Computed values

crystal; space group; method; remark; energy of mixing from Ga5N3As2 and Al5N3As2 in the C2 structure [meV/atom]
Ga3Al2N3As2; #5; r2SCAN+D3(BJ); doubtful: it includes the strain energy of another functional's geometry; 18.22